Simulation summary

HSE06 run on orthorhombic Sb2Se3 (Pnma), Bi incorporated on the Se sublattice (Bi_Se), on the 4c site with 3 Sb neighbours at a mean 2.87 Å finished: distance between Bi and its nearest neighbor Se in the +1 charge state = 2.72 angstrom, Bi off-site displacement, q = +1 = 0.72 angstrom, distance between Bi and its nearest neighbor Sb in the -1 charge state = 2.91 angstrom, Bi off-site displacement, q = -1 = 0.22 angstrom